Relaxed structures from a DFT study of these cases:
- bis(ethylcyclopentadienyl)ruthenium adsorbed on a full inhibitor layer of butyltrihydroxysilane (bound by Si(nBu)(OH)3 → SiC4H11O3* + ½ H2; 5.1 per nm²) on bare Ru(0001)
- the reaction Ru(EtCp)2 → C14H17Ru* + H* (by C-H scission; Ru(EtCp)2 = bis(ethylcyclopentadienyl)ruthenium) at a full inhibitor layer of butyltrihydroxysilane (bound by Si(nBu)(OH)3 → SiC4H11O3* + ½ H2; 5.1 per nm²) on bare Ru(0001)
- the reaction [C4H11O3Si]H* + Ru(EtCp)2 → [C4H11O3Si]Ru(EtCp)* + EtCpH (Ru(EtCp)2 = bis(ethylcyclopentadienyl)ruthenium) at a full inhibitor layer of butyltrihydroxysilane (bound by Si(nBu)(OH)3 → SiC4H11O3* + ½ H2; 5.1 per nm²) on bare Ru(0001)
- bis(ethylcyclopentadienyl)ruthenium adsorbed on a full inhibitor layer of butyltrihydroxysilane (bound by Si(nBu)(OH)3 → SiC4H11O3* + ½ H2; 5.1 per nm²), less one molecule per cell, on bare Ru(0001)
- the reaction Ru(EtCp)2 → C14H17Ru* + H* (by C-H scission; Ru(EtCp)2 = bis(ethylcyclopentadienyl)ruthenium) at a full inhibitor layer of butyltrihydroxysilane (bound by Si(nBu)(OH)3 → SiC4H11O3* + ½ H2; 5.1 per nm²), less one molecule per cell, on bare Ru(0001)
- the reaction [C4H9O3Si]H* + Ru(EtCp)2 → [C4H9O3Si]Ru(EtCp)* + EtCpH (Ru(EtCp)2 = bis(ethylcyclopentadienyl)ruthenium) at a full inhibitor layer of butyltrihydroxysilane (bound by Si(nBu)(OH)3 → SiC4H11O3* + ½ H2; 5.1 per nm²), less one molecule per cell, on bare Ru(0001)

They can include metastable forms and reference structures, such as a clean host or a free molecule. Learned potentials proposed many of the starting structures, and made any amorphous part.

A slab (C42H95O21Ru101Si7), relaxed in r2SCAN+rVV10 with the first 50 atoms held:
266
Lattice="13.485 0 0 -6.7425 11.6784 0 0 0 35" pbc="T T F"
Ru 0 1.557 6
Ru 2.697 1.557 6
Ru 5.394 1.557 6
Ru 8.091 1.557 6
Ru 10.788 1.557 6
Ru -1.349 3.893 6
Ru 1.348 3.893 6
Ru 4.045 3.893 6
Ru 6.742 3.893 6
Ru 9.439 3.893 6
Ru -2.697 6.229 6
Ru 0 6.229 6
Ru 2.697 6.229 6
Ru 5.394 6.229 6
Ru 8.091 6.229 6
Ru -4.046 8.564 6
Ru -1.349 8.564 6
Ru 1.348 8.564 6
Ru 4.045 8.564 6
Ru 6.742 8.564 6
Ru -5.394 10.9 6
Ru -2.697 10.9 6
Ru 0 10.9 6
Ru 2.697 10.9 6
Ru 5.394 10.9 6
Ru 1.348 0.779 8.126
Ru 4.045 0.779 8.126
Ru 6.742 0.779 8.126
Ru 9.439 0.779 8.126
Ru 12.136 0.779 8.126
Ru 0 3.114 8.126
Ru 2.697 3.114 8.126
Ru 5.394 3.114 8.126
Ru 8.091 3.114 8.126
Ru 10.788 3.114 8.126
Ru -1.349 5.45 8.126
Ru 1.348 5.45 8.126
Ru 4.045 5.45 8.126
Ru 6.742 5.45 8.126
Ru 9.439 5.45 8.126
Ru -2.697 7.786 8.126
Ru 0 7.786 8.126
Ru 2.697 7.786 8.126
Ru 5.394 7.786 8.126
Ru 8.091 7.786 8.126
Ru -4.046 10.121 8.126
Ru -1.349 10.121 8.126
Ru 1.348 10.121 8.126
Ru 4.045 10.121 8.126
Ru 6.742 10.121 8.126
Ru 2.686 1.554 10.228
Ru 10.789 1.562 10.247
Ru 4.045 3.892 10.241
Ru 5.395 6.229 10.229
Ru 0.005 1.557 10.258
Ru 5.392 1.56 10.256
Ru 8.086 1.563 10.262
Ru -1.342 3.89 10.267
Ru 1.348 3.881 10.261
Ru 6.741 3.89 10.264
Ru 9.442 3.898 10.271
Ru -2.697 6.219 10.262
Ru -0.009 6.224 10.251
Ru 2.696 6.232 10.251
Ru 8.089 6.239 10.269
Ru -4.049 8.565 10.269
Ru -1.337 8.565 10.268
Ru 1.354 8.559 10.267
Ru 4.047 8.567 10.258
Ru 6.752 8.569 10.259
Ru -5.383 10.902 10.261
Ru -2.689 10.892 10.265
Ru 0.003 10.902 10.262
Ru 2.701 10.898 10.256
Ru 5.399 10.901 10.256
Ru 4.007 5.424 12.25
Ru 1.335 0.801 12.275
Ru 4.006 0.79 12.278
Ru 6.73 0.788 12.297
Ru 9.437 0.785 12.282
Ru 12.164 0.785 12.259
Ru 2.683 3.125 12.269
Ru 5.345 3.121 12.301
Ru 8.098 3.124 12.302
Ru 10.801 3.093 12.302
Ru -1.352 5.438 12.31
Ru 1.378 5.409 12.263
Ru 6.7 5.438 12.287
Ru 9.417 5.473 12.314
Ru 0.037 7.746 12.313
Ru -2.68 7.774 12.279
Ru 2.721 7.761 12.309
Ru 5.395 7.763 12.275
Ru 8.078 7.814 12.324
Ru -4.022 10.133 12.318
Ru -1.312 10.119 12.309
Ru 1.364 10.114 12.286
Ru 4.056 10.139 12.293
Ru 6.753 10.167 12.311
Ru 0.03 3.087 12.352
O 10.786 3.012 14.444
O 6.516 5.204 14.445
O -2.59 7.703 14.428
O 2.911 7.66 14.417
O 5.366 7.726 14.425
O -1.137 10.062 14.418
O 4.08 10.273 14.392
O 9.393 0.792 14.519
O 3.967 0.855 14.451
O 6.652 0.96 14.544
O 5.15 3.172 14.466
H 5.831 4.42 14.548
H 2.47 4.936 14.486
O -1.457 5.472 14.471
O 8.027 8.003 14.519
O 6.549 10.139 14.525
O 1.4 10.159 14.46
H 9.349 3.148 14.61
O 8.31 3.243 14.59
O 9.126 5.699 14.615
H -0.357 6.551 14.625
H -2.206 6.79 14.648
O 0.271 7.34 14.571
H 4.347 7.781 14.615
O -3.748 9.963 14.646
H 5.57 10.411 14.584
H 10.122 1.435 14.703
H 7.459 1.488 14.705
O -0.09 3.218 14.662
H 8.851 6.672 14.677
H -4.499 9.29 14.706
H 0.409 10.223 14.673
H 3.609 0.009 14.776
H 0.675 3.782 14.894
Si 2.759 10.883 15.047
Si 5.248 1.697 15.08
Si -1.537 3.963 15.072
Si 6.616 8.567 15.073
Si -2.305 9.195 15.066
Si 7.911 4.739 15.159
O 1.847 5.269 15.174
Si 1.748 6.936 15.24
C 5.119 1.549 16.925
C -1.802 3.988 16.914
H 5.522 4.271 16.91
H 5.829 5.977 16.892
C 6.51 8.583 16.935
C -2.136 9.051 16.907
C 2.808 10.833 16.898
H 2.97 1.298 16.952
H 11.446 1.832 17.006
C 7.634 4.785 16.999
C 1.742 7.385 17.044
H 10.643 4.32 17.057
H -2.719 6.98 17.116
H 1.399 8.421 17.137
H -1.075 8.87 17.125
H 0.673 10.543 17.13
H 5.347 0.507 17.184
H 3.481 2.953 17.154
H 5.473 8.378 17.226
H 3.174 9.838 17.181
H -5.54 10.2 17.155
H 3.577 11.535 17.242
H 7.095 7.739 17.324
H -4.043 8.104 17.322
C 3.726 1.923 17.445
H 5.889 2.149 17.425
H -1.182 4.748 17.397
C 6.159 5.043 17.356
H 8.261 5.572 17.437
H 2.783 7.376 17.393
H -2.373 10.022 17.363
H 6.282 10.688 17.361
H 7.945 0.492 17.465
H 7.977 3.849 17.46
C 11.887 2.638 17.608
H -0.154 6.529 17.613
C -2.981 7.952 17.553
C 6.991 9.884 17.594
C 1.48 11.118 17.603
H -0.526 2.414 17.66
H 1.202 5.432 17.796
C 0.894 6.476 17.936
H 3.759 4.808 18.726
H 4.255 6.494 18.845
H 10.193 2.736 18.911
C 5.908 5.095 18.855
H 1.441 1.433 18.957
C 3.578 1.774 18.954
C 11.277 2.596 19.005
H 11.291 0.435 19.148
H 1.895 3.125 19.138
C -2.79 7.887 19.063
C 7.155 9.768 19.11
C 1.509 10.787 19.092
H 3.836 0.747 19.24
C 4.479 5.483 19.198
H -3.205 5.774 19.246
H 1.894 9.768 19.219
H 6.151 4.125 19.299
H 6.604 5.811 19.311
H -1.718 7.808 19.277
H 7.977 9.075 19.326
H -0.554 10.167 19.321
C 2.168 2.104 19.422
C 0.969 6.828 19.418
H 4.306 2.422 19.456
H -3.118 8.832 19.511
H -6.022 10.741 19.508
H 6.445 0.213 19.563
H -1.841 3.452 19.586
H 8.879 6.798 19.557
H 0.578 7.842 19.567
H 5.666 8.255 19.587
H 5.032 9.9 19.56
H 2.228 11.441 19.598
C -3.524 6.719 19.698
H 2.02 6.86 19.725
C 0.136 10.904 19.741
C 11.57 1.303 19.751
C 5.9 9.293 19.833
H 12.635 1.211 19.978
H -0.846 5.789 20.01
H 8.215 1.778 20.058
H 0.622 4.836 20.203
H 4.303 5.46 20.277
C 0.207 5.843 20.296
H 2.062 2.018 20.505
H 9.194 4.242 20.539
H 11.013 1.246 20.689
C 7.783 2.515 20.718
H -3.334 6.657 20.772
H 0.182 10.747 20.821
H 6.02 9.354 20.917
C 8.304 3.819 20.979
H 0.249 6.124 21.351
H 5.964 1.483 21.526
C 6.592 2.359 21.493
H 7.194 6.568 21.608
C 7.441 4.482 21.908
C 6.383 3.568 22.224
H -2.705 4.867 22.368
C 7.577 5.894 22.387
H 8.64 6.131 22.489
Ru 8.285 2.686 22.833
H 11.128 2.025 22.864
H 5.569 3.756 22.907
H -1.277 4.166 23.125
H 9.381 0.001 23.18
C -2.105 4.859 23.281
H -1.678 5.853 23.424
C 10.256 2.038 23.498
H 5.775 6.06 23.59
C 9.331 0.963 23.667
C 6.854 6.18 23.697
H 7.039 7.203 24.027
C 9.83 3.139 24.309
C 10.528 4.452 24.479
H 7.191 5.496 24.478
C 8.326 1.389 24.586
H 9.779 5.223 24.683
H 7.48 0.807 24.919
C 8.632 2.728 24.98
H -2.322 4.403 25.372
H 8.06 3.333 25.667

A slab (C42H95O21Ru101Si7), relaxed in r2SCAN+rVV10 with the first 50 atoms held:
266
Lattice="13.485 0 0 -6.7425 11.6784 0 0 0 35" pbc="T T F"
Ru 0 1.557 6
Ru 2.697 1.557 6
Ru 5.394 1.557 6
Ru 8.091 1.557 6
Ru 10.788 1.557 6
Ru -1.349 3.893 6
Ru 1.348 3.893 6
Ru 4.045 3.893 6
Ru 6.742 3.893 6
Ru 9.439 3.893 6
Ru -2.697 6.229 6
Ru 0 6.229 6
Ru 2.697 6.229 6
Ru 5.394 6.229 6
Ru 8.091 6.229 6
Ru -4.046 8.564 6
Ru -1.349 8.564 6
Ru 1.348 8.564 6
Ru 4.045 8.564 6
Ru 6.742 8.564 6
Ru -5.394 10.9 6
Ru -2.697 10.9 6
Ru 0 10.9 6
Ru 2.697 10.9 6
Ru 5.394 10.9 6
Ru 1.348 0.779 8.126
Ru 4.045 0.779 8.126
Ru 6.742 0.779 8.126
Ru 9.439 0.779 8.126
Ru 12.136 0.779 8.126
Ru 0 3.114 8.126
Ru 2.697 3.114 8.126
Ru 5.394 3.114 8.126
Ru 8.091 3.114 8.126
Ru 10.788 3.114 8.126
Ru -1.349 5.45 8.126
Ru 1.348 5.45 8.126
Ru 4.045 5.45 8.126
Ru 6.742 5.45 8.126
Ru 9.439 5.45 8.126
Ru -2.697 7.786 8.126
Ru 0 7.786 8.126
Ru 2.697 7.786 8.126
Ru 5.394 7.786 8.126
Ru 8.091 7.786 8.126
Ru -4.046 10.121 8.126
Ru -1.349 10.121 8.126
Ru 1.348 10.121 8.126
Ru 4.045 10.121 8.126
Ru 6.742 10.121 8.126
Ru 2.687 1.555 10.23
Ru 10.79 1.557 10.245
Ru 4.044 3.893 10.236
Ru 5.395 6.228 10.228
Ru 0.004 1.557 10.257
Ru 5.393 1.56 10.257
Ru 8.087 1.565 10.265
Ru -1.339 3.895 10.263
Ru 1.346 3.881 10.267
Ru 6.745 3.887 10.266
Ru 9.439 3.899 10.268
Ru -2.695 6.22 10.264
Ru -0.004 6.22 10.266
Ru 2.694 6.23 10.253
Ru 8.091 6.239 10.268
Ru -4.049 8.566 10.269
Ru -1.337 8.566 10.268
Ru 1.353 8.559 10.264
Ru 4.048 8.568 10.255
Ru 6.753 8.569 10.257
Ru -5.384 10.902 10.26
Ru -2.689 10.893 10.265
Ru 0.002 10.904 10.262
Ru 2.701 10.899 10.256
Ru 5.399 10.901 10.254
Ru 4.02 5.426 12.242
Ru 1.332 0.802 12.274
Ru 4.007 0.79 12.279
Ru 6.732 0.794 12.302
Ru 9.44 0.781 12.286
Ru 12.166 0.783 12.257
Ru 0.018 3.075 12.347
Ru 2.687 3.114 12.265
Ru 5.341 3.125 12.302
Ru 8.11 3.124 12.316
Ru 10.807 3.091 12.282
Ru -1.355 5.442 12.314
Ru 1.381 5.407 12.294
Ru 6.702 5.439 12.284
Ru 9.417 5.474 12.314
Ru -2.683 7.778 12.278
Ru 0.03 7.756 12.31
Ru 2.722 7.767 12.3
Ru 5.395 7.762 12.271
Ru 8.079 7.814 12.323
Ru -4.025 10.136 12.318
Ru -1.315 10.124 12.31
Ru 1.36 10.114 12.284
Ru 4.055 10.136 12.293
Ru 6.752 10.166 12.311
O 3.962 0.859 14.448
O 6.519 5.225 14.436
O -2.611 7.724 14.427
O 2.901 7.675 14.41
O 5.369 7.719 14.426
O -1.151 10.086 14.425
O 4.071 10.237 14.393
O 9.391 0.746 14.525
O 6.666 1.026 14.544
O 10.762 3.044 14.467
O 5.103 3.193 14.469
O 8.302 3.203 14.528
H 5.819 4.473 14.539
O -1.465 5.502 14.502
O 8.029 7.995 14.516
O 1.378 10.136 14.458
O 6.546 10.131 14.529
H 9.714 3.175 14.595
H 2.563 4.914 14.551
O 9.12 5.665 14.6
H -0.407 6.62 14.637
O 0.223 7.407 14.589
H 4.365 7.802 14.619
O -3.764 9.975 14.65
H 5.565 10.394 14.584
H 10.131 1.342 14.744
H 7.42 1.658 14.659
O -0.158 3.209 14.717
H 8.837 6.631 14.677
H -2.239 6.815 14.661
H -4.508 9.292 14.702
H 0.384 10.216 14.667
H 3.603 0.017 14.779
O 1.704 5.287 14.833
H 0.623 3.783 14.851
Si 2.745 10.836 15.047
Si 5.238 1.715 15.073
Si -1.556 4.019 15.127
Si 7.91 4.659 15.112
Si 6.623 8.557 15.073
Si -2.32 9.214 15.068
Si 1.71 6.945 15.165
C 5.121 1.545 16.918
C -1.915 3.986 16.95
H 5.514 4.266 16.881
H 5.879 5.962 16.902
C 6.518 8.569 16.937
C -2.149 9.05 16.908
C 2.806 10.765 16.899
H 2.97 1.314 16.97
H 11.743 1.813 16.96
H 10.485 4.146 17.032
C 7.642 4.706 16.961
C 1.772 7.183 17.005
H -2.807 6.999 17.094
H -1.093 8.832 17.118
H -5.599 10.245 17.143
H 5.347 0.497 17.156
H 3.505 2.958 17.211
H 1.558 8.238 17.211
H 5.49 8.325 17.231
H 3.232 9.788 17.163
H 0.699 10.337 17.154
C 6.18 5.006 17.339
H 2.805 7.013 17.335
H 7.135 7.747 17.323
H -4.085 8.169 17.322
H 3.537 11.505 17.252
H 5.903 2.132 17.417
H 7.957 3.756 17.413
H 8.294 5.471 17.403
H -2.349 10.024 17.375
H 6.206 10.661 17.352
H 7.867 0.316 17.486
C 3.74 1.917 17.468
H -1.455 4.821 17.482
H -0.213 6.489 17.478
C -3.029 7.975 17.546
C 11.943 2.662 17.629
H 1.014 5.242 17.588
C 6.949 9.89 17.589
C 1.472 10.962 17.62
H -0.46 2.639 17.808
C 0.817 6.299 17.808
H 10.121 2.377 18.715
H 3.789 4.795 18.726
C 5.944 5.027 18.842
C 11.194 2.439 18.938
H 4.323 6.465 18.901
H 11.632 0.319 19.011
H 1.468 1.455 18.999
C 3.616 1.731 18.975
C -2.835 7.881 19.053
C 7.124 9.794 19.105
C 1.541 10.634 19.108
H 3.853 0.689 19.227
H 1.981 3.123 19.249
C 4.528 5.438 19.213
H 10.125 5.79 19.208
H 1.977 9.635 19.23
H 6.166 4.04 19.257
H 6.662 5.711 19.31
C 0.902 6.52 19.315
H -1.767 7.746 19.262
H 7.993 9.161 19.322
H -0.483 9.909 19.375
C 2.224 2.081 19.481
H 4.368 2.347 19.481
H 8.783 6.882 19.541
H 0.632 7.56 19.539
H -3.113 8.836 19.515
H -6.119 10.788 19.496
H 11.318 3.316 19.584
H 1.943 6.403 19.633
H 5.751 8.183 19.604
H 4.996 9.775 19.561
H 2.235 11.324 19.602
H -0.314 11.646 19.592
C 11.644 1.187 19.675
C -3.626 6.743 19.677
H -1.038 5.684 19.831
C 5.908 9.238 19.837
C 0.174 10.685 19.776
H 8.131 1.675 19.857
H 0.287 4.528 19.923
H 12.666 1.296 20.047
C 0.012 5.571 20.108
H 4.361 5.378 20.292
H 9.112 4.131 20.376
H 10.993 0.966 20.523
H 2.133 1.95 20.561
C 7.753 2.366 20.594
H -3.434 6.655 20.748
C 8.277 3.665 20.876
H 6.027 9.321 20.92
H 0.243 10.546 20.857
H 0.09 5.749 21.182
H 6.015 1.268 21.488
C 6.632 2.152 21.453
H 7.211 6.363 21.697
C 7.479 4.269 21.901
C 6.464 3.321 22.254
H -2.675 4.799 22.307
C 7.625 5.66 22.432
H 11.317 2.062 22.517
H 8.689 5.901 22.508
Ru 8.424 2.448 22.666
H 3.043 11.531 22.694
H 5.699 3.465 23
H -1.194 4.2 23.049
C 10.476 1.928 23.179
C -2.088 4.801 23.229
C 9.664 0.757 23.272
H -1.763 5.822 23.43
H 5.863 5.769 23.698
C 6.946 5.882 23.777
C 9.991 2.897 24.117
H 7.145 6.887 24.152
C 8.672 0.989 24.271
C 10.579 4.246 24.389
H 7.304 5.16 24.514
H 7.909 0.293 24.583
H 9.77 4.938 24.642
C 8.873 2.305 24.789
H -2.271 4.185 25.282
H 8.29 2.774 25.568

A slab (C28H77O21Ru100Si7), relaxed in r2SCAN+rVV10 with the first 50 atoms held:
233
Lattice="13.485 0 0 -6.7425 11.6784 0 0 0 30" pbc="T T F"
Ru 0 1.557 6
Ru 2.697 1.557 6
Ru 5.394 1.557 6
Ru 8.091 1.557 6
Ru 10.788 1.557 6
Ru -1.349 3.893 6
Ru 1.348 3.893 6
Ru 4.045 3.893 6
Ru 6.742 3.893 6
Ru 9.439 3.893 6
Ru -2.697 6.229 6
Ru 0 6.229 6
Ru 2.697 6.229 6
Ru 5.394 6.229 6
Ru 8.091 6.229 6
Ru -4.046 8.564 6
Ru -1.349 8.564 6
Ru 1.348 8.564 6
Ru 4.045 8.564 6
Ru 6.742 8.564 6
Ru -5.394 10.9 6
Ru -2.697 10.9 6
Ru 0 10.9 6
Ru 2.697 10.9 6
Ru 5.394 10.9 6
Ru 1.348 0.779 8.126
Ru 4.045 0.779 8.126
Ru 6.742 0.779 8.126
Ru 9.439 0.779 8.126
Ru 12.136 0.779 8.126
Ru 0 3.114 8.126
Ru 2.697 3.114 8.126
Ru 5.394 3.114 8.126
Ru 8.091 3.114 8.126
Ru 10.788 3.114 8.126
Ru -1.349 5.45 8.126
Ru 1.348 5.45 8.126
Ru 4.045 5.45 8.126
Ru 6.742 5.45 8.126
Ru 9.439 5.45 8.126
Ru -2.697 7.786 8.126
Ru 0 7.786 8.126
Ru 2.697 7.786 8.126
Ru 5.394 7.786 8.126
Ru 8.091 7.786 8.126
Ru -4.046 10.121 8.126
Ru -1.349 10.121 8.126
Ru 1.348 10.121 8.126
Ru 4.045 10.121 8.126
Ru 6.742 10.121 8.126
Ru 0.002 1.55 10.249
Ru 2.694 1.552 10.245
Ru 10.792 1.557 10.249
Ru 1.347 3.884 10.236
Ru 4.048 3.893 10.228
Ru 2.691 6.236 10.245
Ru 5.394 6.231 10.241
Ru 5.395 1.556 10.261
Ru 8.089 1.565 10.268
Ru -1.344 3.899 10.251
Ru 6.748 3.887 10.262
Ru 9.441 3.896 10.267
Ru -2.691 6.218 10.265
Ru -0.004 6.223 10.275
Ru 8.091 6.234 10.263
Ru -4.045 8.566 10.269
Ru -1.335 8.563 10.27
Ru 1.351 8.561 10.268
Ru 4.046 8.573 10.26
Ru 6.747 8.568 10.257
Ru -5.383 10.897 10.261
Ru -2.695 10.893 10.269
Ru 0.002 10.907 10.267
Ru 2.702 10.898 10.261
Ru 5.392 10.899 10.256
Ru 4.025 5.439 12.238
Ru 1.322 0.81 12.283
Ru 4.024 0.786 12.286
Ru 6.742 0.804 12.315
Ru 9.448 0.788 12.282
Ru 12.18 0.801 12.266
Ru 0.027 3.057 12.267
Ru 2.673 3.094 12.256
Ru 5.344 3.128 12.286
Ru 8.11 3.127 12.32
Ru 10.828 3.095 12.3
Ru -1.342 5.428 12.329
Ru 1.366 5.393 12.275
Ru 6.708 5.44 12.28
Ru 9.422 5.47 12.306
Ru -2.675 7.772 12.28
Ru 0.031 7.765 12.323
Ru 2.716 7.765 12.3
Ru 5.391 7.769 12.282
Ru 8.074 7.808 12.303
Ru -4.032 10.125 12.331
Ru -1.326 10.118 12.304
Ru 1.352 10.117 12.286
Ru 4.044 10.136 12.32
Ru 6.741 10.162 12.312
O 4.169 0.715 14.439
O 5.045 3.253 14.409
O 1.676 5.18 14.427
O 6.509 5.245 14.443
O 2.918 7.553 14.393
O -2.575 7.697 14.432
O 8.001 7.937 14.449
O -1.274 10.15 14.448
O 1.353 10.176 14.44
O 9.43 0.783 14.472
O 10.758 3.076 14.515
H 5.799 4.496 14.536
O -1.427 5.486 14.517
O 9.138 5.665 14.536
O 5.356 7.709 14.461
O 6.513 10.111 14.509
O 4.014 10.212 14.474
H -2.138 11.486 14.516
O 6.699 1.126 14.644
O 8.284 3.228 14.556
H 9.717 3.197 14.625
H 8.861 6.631 14.617
H 4.337 7.75 14.635
H -4.548 9.148 14.644
O -3.851 9.88 14.632
H 5.53 10.362 14.587
H 10.167 1.377 14.708
H 7.447 1.777 14.721
H -0.064 2.507 14.699
H -2.183 6.787 14.657
H 0.396 10.275 14.697
H 1.08 4.489 14.792
H -0.367 6.662 14.784
O 0.307 7.399 14.794
Si 5.236 1.81 15.081
Si 7.914 4.701 15.102
Si 1.784 6.707 15.121
Si 6.63 8.541 15.058
Si -2.402 9.196 15.092
Si 2.702 10.896 15.067
O -0.185 3.273 15.3
Si -1.638 4.076 15.275
H 3.118 5.73 16.811
C 4.9 1.79 16.917
C 2.2 6.331 16.892
C 6.811 8.646 16.899
C -2.087 9.013 16.911
C 2.452 11.052 16.901
H 8.429 0.157 16.989
C -2.212 4.282 17.028
C 7.781 4.896 16.951
H 10.401 4.942 17.032
H 5.904 5.978 17.007
H -1.09 8.548 16.952
H 1.275 9.233 16.988
H 7.587 9.415 17.014
H 4.187 0.97 17.074
H 4.329 2.701 17.139
H 0.788 4.692 17.055
H -3.357 7.274 17.143
H 10.145 2.433 17.173
H 8.417 5.752 17.214
H 7.252 7.723 17.289
H 5.12 9.93 17.304
H 5.737 4.284 17.373
H -1.967 10.003 17.367
H 3.345 11.462 17.386
H 8.244 4.037 17.45
C 6.387 5.148 17.536
H 2.475 7.224 17.453
H -1.443 4.808 17.6
C 1.983 9.786 17.619
H 11.816 2.294 17.68
H 6.831 2.389 17.724
C 10.94 2.956 17.722
C 1.142 5.536 17.657
C -3.079 8.169 17.714
H 4.851 8.244 17.701
C 5.601 9.044 17.737
H 6.533 0.669 17.758
H 0.268 6.176 17.832
H 2.843 9.127 17.756
C 6.052 1.64 17.909
H -4.007 8.731 17.859
H 2.474 4.3 18.784
H 0.396 10.584 18.827
H -1.656 7.107 18.917
C 1.641 4.984 18.987
C 6.468 5.464 19.026
C 1.33 10.031 18.975
C -2.538 7.739 19.073
H 0.408 8.078 19.128
C 10.51 3.121 19.177
H 0.135 3.439 19.178
H 9.563 3.673 19.213
H 7.124 6.33 19.159
H 4.585 6.533 19.157
C 5.977 9.334 19.187
H 6.7 10.159 19.199
H 9.63 1.153 19.392
C 5.579 1.754 19.356
H 9.576 6.092 19.386
H 5.035 2.698 19.469
H 6.968 4.634 19.54
H 4.847 0.961 19.551
H 4.485 4.85 19.649
H 2.055 5.799 19.589
H 6.502 8.465 19.599
H -2.185 8.624 19.615
H 1.975 10.675 19.582
H 11.24 3.747 19.698
C 5.121 5.735 19.677
C 1.042 8.739 19.723
H 4.235 10.531 19.659
C 0.557 4.258 19.768
H 11.317 1.251 19.906
C 10.364 1.788 19.894
C -3.562 6.987 19.908
H 1.966 8.198 19.939
H -0.26 4.939 20.023
H 9.049 7.612 20.11
H 4.088 8.837 20.12
C 4.783 9.677 20.063
H 7.435 2.482 20.206
H 7.24 0.738 20.318
C 6.705 1.687 20.377
H 0.941 3.836 20.699
H 5.233 6.031 20.722
H 0.533 8.922 20.672
H 10.04 1.915 20.929
H -3.149 6.669 20.867
H 5.086 9.928 21.082
H 6.328 1.795 21.396
